| Crystal | Symmetry | measured | Functional | Result |
|---|---|---|---|---|
| Bi₁₇W₃O₃₃ | P1 | - | r2SCAN+U | hole mass mh at 6 degrees from [1−10] 1.9 m0; hole mass mh at 12 degrees from [111] 10 m0; hole mass mh at 10 degrees from [11−1] 24 m0 |
| Nb₃Mo₂Ir | Cmmm | - | r2SCAN meta-GGA | resistivity–mean free path product along the worst axis 16.3 ×10⁻¹⁶ Ω m² |
| Rb₂Nb₃Cl₉ | C2/m | - | r2SCAN+rVV10 | m* of holes at 14° from the normal to (100) 7.2 m0; b-axis hole effective mass 9.5 m0; hole mass 14° off the c-axis 29 m0 |
| KTlOsF₆ | C2 | - | r2SCAN meta-GGA | E_f -2.20 eV per atom |
| Y₅Cu₂Bi | I4/mcm | - | r2SCAN meta-GGA | CIELAB lightness L* 72; CIE a* 8; CIELAB b* (+ yellow, − blue) 12; C*ab 14 |
| FeCo2SnN | P4/mmm | - | r2SCAN meta-GGA | number of electrons in occupied 3d states per Fe atom 6.7; occupied Fe 3d band center relative to the Fermi level -3.14 eV; number of electrons in occupied 3d states per Co atom 7.9; occupied Co 3d band center relative to the Fermi level -2.11 eV; number of electrons in occupied 5s states per Sn atom 1.4; occupied Sn 5s band center relative to the Fermi level -9.30 eV |
| ScCoAl₃ | Pnma | - | r2SCAN meta-GGA | real part of the dielectric constant at a wavelength of 633 nm 5.1; absorptive part ε2 of the complex permittivity for 633 nm light 14 |
| Hg3ZrSe2Cl6 | P-3m1 | - | r2SCAN+rVV10 | minimum Zr–Cl interatomic distance 2.47 angstrom; minimum Hg–Se interatomic distance 2.52 angstrom |
| Sr₂ScCrAsO₃ | P4/nmm | - | r2SCAN meta-GGA | highest spin moment in any atom-centred sphere 3.11 Bohr magnetons |
| Au₃ZnAl | Cmcm | - | r2SCAN meta-GGA | reflectivity for light of wavelength 450 nm 69 %; reflectivity for light of wavelength 550 nm 74 %; reflectivity for light of wavelength 633 nm 78 %; reflectivity for light of wavelength 650 nm 79 % |
| NbNi₂Pt₈ | C2/m | - | r2SCAN meta-GGA | minimum Ni–Pt interatomic distance 2.64 angstrom; smallest platinum–platinum separation d_min 2.70 angstrom; minimum Nb–Pt interatomic distance 2.73 angstrom |
| P₂O₅ | P4₁2₁2 | P2O5 (amorphous): optical gap = 8.6 eV (UV absorption edge) | HSE06 hybrid DFT | calculated direct band gap 6.32 eV; calculated band gap in the presence of spin-orbit coupling 6.32 eV |
| Cs₂WO₄ | C2/m | - | r2SCAN meta-GGA | minimum W–O interatomic distance 1.78 angstrom; minimum Cs–O interatomic distance 3.01 angstrom |
| LaAg₂Zn₄ | I4/mmm | - | r2SCAN meta-GGA | lanthanum electric field gradient (Vzz) -1.05 ×10²¹ V/m²; EFG asymmetry parameter η at the La site 0.00; absolute value of the nuclear quadrupole coupling constant of lanthanum 5.22 MHz; highest-frequency La NQR line 1.12 MHz; silver electric field gradient (Vzz) -3.04 ×10²¹ V/m²; EFG asymmetry parameter η at the Ag site 0.00 |
| La₁₂SnSi₆ | Im-3 | - | r2SCAN meta-GGA | EFG asymmetry parameter η at the Si site 0.07 |
| TaSbS₄ | P2/m | - | r2SCAN+rVV10 | bare plasma frequency ωpl 1.86 eV; √⟨v_F²⟩ 4.40 ×10⁵ m/s; ρ0λ product 67.2 ×10⁻¹⁶ Ω m²; plasma frequency along the direction where it is lowest 0.72 eV; largest principal value of ωp 2.48 eV; ρ0λ along the best axis 36.5 ×10⁻¹⁶ Ω m² |